Computed values

Q: What does r2SCAN meta-GGA give for intermetallic NbBe3 (R-3m)?
A: The mean atoms-in-molecules (AIM) charge on Nb is 0.46 e and the mean atoms-in-molecules (AIM) charge on Be is -0.15 e.

Task: estimate the r2SCAN meta-GGA result for intermetallic Sc3Au4Sn4 (Immm).
Answer: mean atoms-in-molecules (AIM) charge on Sc 1.57 e, mean atoms-in-molecules (AIM) charge on Au -1.01 e and mean atoms-in-molecules (AIM) charge on Sn -0.17 e

Task: estimate the r2SCAN meta-GGA result for intermetallic IrGa5 (I4/mcm).
Answer: mean atoms-in-molecules (AIM) charge on Ir -1.41 e and mean atoms-in-molecules (AIM) charge on Ga 0.28 e

Q: What does r²SCAN+rVV10 give for the thallium dysprosium telluride TlDyTe2 (R-3m)?
A: The mean atoms-in-molecules (AIM) charge on Tl is 0.50 e, the mean atoms-in-molecules (AIM) charge on Dy is 1.77 e and the mean atoms-in-molecules (AIM) charge on Te is -1.13 e.

Q: What does r2SCAN meta-GGA give for the niobium chromium silicide Nb2Cr3Si (P63/mmc)?
A: The mean atoms-in-molecules (AIM) charge on Nb is 0.81 e, the mean atoms-in-molecules (AIM) charge on Cr is -0.16 e and the mean atoms-in-molecules (AIM) charge on Si is -1.14 e.

Q: What does r²SCAN+rVV10 give for La3NSb (Cmmm)?
A: The mean atoms-in-molecules (AIM) charge on La is 1.18 e, the mean atoms-in-molecules (AIM) charge on Sb is -1.75 e and the mean atoms-in-molecules (AIM) charge on N is -1.80 e.

Task: estimate the r2SCAN meta-GGA result for intermetallic BaPdAgIn (R3m).
Answer: mean atoms-in-molecules (AIM) charge on Ba 1.27 e, mean atoms-in-molecules (AIM) charge on Pd -0.87 e, mean atoms-in-molecules (AIM) charge on Ag -0.52 e and mean atoms-in-molecules (AIM) charge on In 0.12 e

Q: What does r2SCAN meta-GGA give for intermetallic Mg2Ag6Zn (P42/mnm)?
A: The mean atoms-in-molecules (AIM) charge on Mg is 1.58 e, the mean atoms-in-molecules (AIM) charge on Ag is -0.53 e and the mean atoms-in-molecules (AIM) charge on Zn is 0.00 e.

Task: estimate the r²SCAN+U result for the rubidium copper palladium fluoride RbCuPdF5 (Pnma).
Answer: mean atoms-in-molecules (AIM) charge on Rb 0.92 e, mean atoms-in-molecules (AIM) charge on Cu 1.45 e, mean atoms-in-molecules (AIM) charge on Pd 1.11 e and mean atoms-in-molecules (AIM) charge on F -0.70 e

Q: What does r²SCAN+rVV10 give for C9H6O4Zn (P21/c)?
A: The mean atoms-in-molecules (AIM) charge on Zn is 1.40 e, the mean atoms-in-molecules (AIM) charge on H is 0.06 e, the mean atoms-in-molecules (AIM) charge on C is 0.36 e and the mean atoms-in-molecules (AIM) charge on O is -1.26 e.

Q: What does r2SCAN meta-GGA give for SrLaZn4 (P6/mmm)?
A: The mean atoms-in-molecules (AIM) charge on Sr is 1.36 e, the mean atoms-in-molecules (AIM) charge on La is 1.30 e and the mean atoms-in-molecules (AIM) charge on Zn is -0.67 e.

Q: What does r2SCAN meta-GGA give for the strontium nickel indium germanide Sr2Ni4InGe3 (P-4m2)?
A: The mean atoms-in-molecules (AIM) charge on Sr is 1.36 e, the mean atoms-in-molecules (AIM) charge on Ni is -0.40 e, the mean atoms-in-molecules (AIM) charge on In is 0.16 e and the mean atoms-in-molecules (AIM) charge on Ge is -0.42 e.

Task: estimate the r2SCAN meta-GGA result for intermetallic BaMgAu2Al2 (P-3m1).
Answer: mean atoms-in-molecules (AIM) charge on Ba 1.30 e, mean atoms-in-molecules (AIM) charge on Mg 1.60 e, mean atoms-in-molecules (AIM) charge on Au -2.62 e and mean atoms-in-molecules (AIM) charge on Al 1.17 e

Task: estimate the r2SCAN meta-GGA result for the yttrium silver fluoride YAg3F7 (Cm).
Answer: mean atoms-in-molecules (AIM) charge on Ag 0.98 e, mean atoms-in-molecules (AIM) charge on Y 2.39 e and mean atoms-in-molecules (AIM) charge on F -0.76 e

Task: estimate the r2SCAN meta-GGA result for thallium tetracyanoborate (I41/a).
Answer: mean atoms-in-molecules (AIM) charge on Tl 0.88 e, mean atoms-in-molecules (AIM) charge on B 2.13 e, mean atoms-in-molecules (AIM) charge on C 0.59 e and mean atoms-in-molecules (AIM) charge on N -1.35 e

Q: What does r2SCAN meta-GGA give for CaTiPt2Zn (I-4m2)?
A: The mean atoms-in-molecules (AIM) charge on Ca is 1.44 e, the mean atoms-in-molecules (AIM) charge on Ti is 1.48 e, the mean atoms-in-molecules (AIM) charge on Pt is -1.56 e and the mean atoms-in-molecules (AIM) charge on Zn is 0.21 e.

Q: What does r2SCAN meta-GGA give for MnAu6Zn12 (R-3)?
A: The mean atoms-in-molecules (AIM) charge on Mn is 0.77 e, the mean atoms-in-molecules (AIM) charge on Au is -0.83 e and the mean atoms-in-molecules (AIM) charge on Zn is 0.35 e.

Task: estimate the r2SCAN meta-GGA result for intermetallic Au5Zn2 (Ibam).
Answer: mean atoms-in-molecules (AIM) charge on Au -0.27 e and mean atoms-in-molecules (AIM) charge on Zn 0.67 e

Task: estimate the r2SCAN meta-GGA result for intermetallic Y4MgRuZn2 (R-3m).
Answer: mean atoms-in-molecules (AIM) charge on Y 1.39 e, mean atoms-in-molecules (AIM) charge on Mg 0.39 e, mean atoms-in-molecules (AIM) charge on Ru -2.38 e and mean atoms-in-molecules (AIM) charge on Zn -1.80 e

Task: estimate the r2SCAN meta-GGA result for intermetallic SrCoGa6 (P4/mmm).
Answer: mean atoms-in-molecules (AIM) charge on Sr 1.32 e, mean atoms-in-molecules (AIM) charge on Co -0.55 e and mean atoms-in-molecules (AIM) charge on Ga -0.13 e

Task: estimate the r2SCAN meta-GGA result for intermetallic Sc2Pt3Al9 (C2/c).
Answer: mean atoms-in-molecules (AIM) charge on Sc 1.39 e, mean atoms-in-molecules (AIM) charge on Pt -4.83 e and mean atoms-in-molecules (AIM) charge on Al 1.30 e

Task: estimate the r2SCAN meta-GGA result for the barium magnesium rhodium oxide Ba3MgRhO6 (R-3c).
Answer: mean atoms-in-molecules (AIM) charge on Ba 1.54 e, mean atoms-in-molecules (AIM) charge on Mg 1.74 e, mean atoms-in-molecules (AIM) charge on Rh 1.49 e and mean atoms-in-molecules (AIM) charge on O -1.31 e

Q: What does r2SCAN meta-GGA give for intermetallic Ti6PdAu (Pm-3)?
A: The mean atoms-in-molecules (AIM) charge on Ti is 0.81 e, the mean atoms-in-molecules (AIM) charge on Pd is -2.34 e and the mean atoms-in-molecules (AIM) charge on Au is -2.52 e.

Q: What does r2SCAN meta-GGA give for intermetallic MgFe4Sn6 (I-42m)?
A: The mean atoms-in-molecules (AIM) charge on Mg is 1.51 e, the mean atoms-in-molecules (AIM) charge on Fe is -0.16 e and the mean atoms-in-molecules (AIM) charge on Sn is -0.14 e.

Q: What does r²SCAN+rVV10 give for Ag5Si2Te7 (Cc)?
A: The mean atoms-in-molecules (AIM) charge on Ag is 0.14 e, the mean atoms-in-molecules (AIM) charge on Si is 0.85 e and the mean atoms-in-molecules (AIM) charge on Te is -0.34 e.

Q: What does r2SCAN meta-GGA give for F3N4Sr8 (C2/m)?
A: The mean atoms-in-molecules (AIM) charge on Sr is 1.39 e, the mean atoms-in-molecules (AIM) charge on N is -2.00 e and the mean atoms-in-molecules (AIM) charge on F is -0.91 e.

Task: estimate the r2SCAN meta-GGA result for double perovskite LaMgNaO6W (C2/m).
Answer: mean atoms-in-molecules (AIM) charge on Na 0.90 e, mean atoms-in-molecules (AIM) charge on La 2.17 e, mean atoms-in-molecules (AIM) charge on Mg 1.77 e, mean atoms-in-molecules (AIM) charge on W 3.12 e and mean atoms-in-molecules (AIM) charge on O -1.33 e

Q: What does r2SCAN meta-GGA give for silver metavanadate (R-3)?
A: The mean atoms-in-molecules (AIM) charge on Ag is 0.80 e, the mean atoms-in-molecules (AIM) charge on V is 2.29 e and the mean atoms-in-molecules (AIM) charge on O is -1.03 e.

Q: What does r²SCAN+rVV10 give for TlSrSeI (R3m)?
A: The mean atoms-in-molecules (AIM) charge on Tl is 0.54 e, the mean atoms-in-molecules (AIM) charge on Sr is 1.50 e, the mean atoms-in-molecules (AIM) charge on Se is -1.27 e and the mean atoms-in-molecules (AIM) charge on I is -0.77 e.

Task: estimate the r²SCAN+U result for the magnesium nickel niobium oxide Mg30NiNbO32 (P4/mmm).
Answer: mean atoms-in-molecules (AIM) charge on Mg 1.74 e, mean atoms-in-molecules (AIM) charge on Ni 1.25 e, mean atoms-in-molecules (AIM) charge on Nb 1.39 e and mean atoms-in-molecules (AIM) charge on O -1.72 e

Q: What does r2SCAN meta-GGA give for the sodium thulium uranium sulfide Na2Tm2US6 (C2/m)?
A: The mean atoms-in-molecules (AIM) charge on Na is 0.87 e, the mean atoms-in-molecules (AIM) charge on Tm is 1.98 e, the mean atoms-in-molecules (AIM) charge on U is 2.14 e and the mean atoms-in-molecules (AIM) charge on S is -1.31 e.

Q: What does r2SCAN meta-GGA give for the lead bismuth fluoride PbBiF7 (P21)?
A: The mean atoms-in-molecules (AIM) charge on Pb is 2.53 e, the mean atoms-in-molecules (AIM) charge on Bi is 2.37 e and the mean atoms-in-molecules (AIM) charge on F is -0.70 e.